Formula & Symmetry & Case & Functional & Remark & Result & lab value \\
\hline
Y4AlCl5 & C2/m & (010) surface, 3.7 Å film & HISS & - & electron affinity (EA) 2.6 eV & - \\
Ir5Rh4 & Immm & - & r2SCAN & - & a 2.704 angstrom; b-axis length 8.115 angstrom; unit-cell parameter c 11.47 angstrom; calculated density 18.11 g/cm^3; average distance from each atom to its closest neighbor 2.692 angstrom; min. internuclear distance 2.690 angstrom & - \\
BaPdInSn$_{2}$ & I4mm, No. 107 & - & HISS & - & computed electronic band gap 0.0 eV & - \\
Zr$_{2}$Ti$_{3}$NbN$_{6}$ & P3m1, No. 156 & Ti$_{Nb}^{0}$ center, 48-atom cell, from the pure elements & r2SCAN & - & E$_{form}$ -1.6 eV & - \\
SnS$_{2}$ & R-3m, No. 166 & nanosheet, 2 layers & r²SCAN+D3(BJ) & - & computed electronic band gap 1.9 eV & SnS2 (P-3m1): band gap = 2.27 eV (monolayer) \\
ordered Ca$_{3}$Si$_{0.5}$Ge$_{0.5}$N$_{3}$ & R3, No. 146 & - & HSE06 & doubtful: it includes the strain energy of another functional's geometry & mixing energy relative to Ca$_{3}$GeN$_{3}$ and Ca$_{3}$SiN$_{3}$ in the R-3 structure -6.121 meV per atom & - \\
ordered SrS$_{0.25}$Se$_{0.75}$ & P2/c, No. 13 & (110) slab, 11.0 Å film & PBEsol & - & computed lowest direct bandgap 2.366 eV & - \\
AuNiBi2 & P-3m1 & (10-10) surface, 11.3 Å film & r²SCAN+rVV10 & - & average DOS within approximately ±0.2 eV of the Fermi level 0.473 states/eV per atom & - \\